Within DFT (r2SCAN), amorphous TiN (without spin, neighbours within 0.45 Å of the summed covalent radii) (remark: a learned potential made the glass) is found to have a N_N-Ti (mean number of Ti around N) of 5.17, a N_Ti-N (mean number of N around Ti) of 5.17 and a mean Ti-Ti coordination number of 10.05.